crystal & case & theory & remark & result \\
\hline
a-TiO2 (4.1 OH/nm²) & reaction [C2H5O]* + MoO2Cl2 → Cl* + [C2H5O]MoO2Cl at a full inhibitor layer of ethanol (bound by EtOH + OH* → C2H5O* + H2O; 4.1 per nm²), supercell area 1.46 nm², p_gas = 10 Pa & transition-state theory on ωB97M-V//r²SCAN+rVV10 & not checked against measurements; in the adsorbed product the ligand only bridges to the surface; one patch of a glass that a learned potential made; with estimated vibrations & Arrhenius activation energy for product desorption into the gas phase at 400 °C 0.96 eV; log10[k_des(product) (s⁻¹)] at 400 °C 11.9 \\
a-SiO2 (4.1 OH/nm²) & reaction O-H* + Ru(EtCp)(dmpd) → O-Ru(EtCp)* + Hdmpd (Ru(EtCp)(dmpd) = (2,4-dimethylpentadienyl)(ethylcyclopentadienyl)ruthenium), supercell area 1.45 nm², p_gas = 10 Pa & transition-state theory on optB88-vdW//r²SCAN+rVV10 & not checked against measurements; one patch of a glass that a learned potential made; the slab has a lower form & Arrhenius activation energy for product desorption into the gas phase at 250 °C 1.76 eV; log10[k_des(product) (s⁻¹)] at 250 °C 2.7 \\
a-HfO2 (6.7 OH/nm²) & reaction O-H* + SiMe2(NMe2)2 → O-SiMe2(NMe2)* + HNMe2 (SiMe2(NMe2)2 = bis(dimethylamino)dimethylsilane), supercell area 1.19 nm², p_gas = 10 Pa & transition-state theory on r²SCAN+rVV10 & not checked against measurements; one patch of a glass that a learned potential made; other bonds change too & Arrhenius activation energy for product desorption into the gas phase at 250 °C 0.45 eV; log10(A_des / s⁻¹) for the gaseous product at 250 °C 16.7; log10[k_des(product) (s⁻¹)] at 250 °C 12.3 \\
(0001) surface of β-Si3N4 with 6.0 OH and 6.0 NH groups per square nanometre & reaction O-H* + Ru(EtCp)2 → O-Ru(EtCp)* + EtCpH (Ru(EtCp)2 = bis(ethylcyclopentadienyl)ruthenium), supercell area 1.50 nm², p_gas = 10 Pa & transition-state theory on r²SCAN+rVV10 & not checked against measurements; the slab has a lower form & Arrhenius activation energy for product desorption into the gas phase at 250 °C 1.29 eV; log10(A_des / s⁻¹) for the gaseous product at 250 °C 19.7; log10[k_des(product) (s⁻¹)] at 250 °C 7.2 \\
a-Al2O3 (7.2 OH/nm²) & reaction Mo(cht)(CO)3 → Mo(cht)(CO)2* + CO (Mo(cht)(CO)3 = tricarbonyl(cycloheptatriene)molybdenum) at a full inhibitor layer of (dimethylamino)trimethylsilane (bound by SiMe3(NMe2) + H* → SiC3H9* + C2H7N; 2.7 per nm²), less one molecule per cell,, supercell area 1.11 nm², p_gas = 10 Pa & transition-state theory on rev-vdW-DF2//r²SCAN+rVV10 & not checked against measurements; one patch of a glass that a learned potential made; the slab has a lower form; with estimated vibrations & Arrhenius activation energy for product desorption into the gas phase at 250 °C 0.18 eV; log10[k_des(product) (s⁻¹)] at 250 °C 12.6 \\
hydroxylated monoclinic ZrO2(-111), with 4.5 bridging OH per nm² & reaction O-H* + SiMe3(NMe2) → O-SiMe3* + HNMe2 (SiMe3(NMe2) = (dimethylamino)trimethylsilane), 1.33 nm² cell, gas at 10 Pa & transition-state theory on HSE06-D3(BJ)//r²SCAN+rVV10 & not checked against measurements & Arrhenius activation energy for product desorption into the gas phase at 250 °C 0.41 eV; log10[k_des(product) (s⁻¹)] at 250 °C 12.0 \\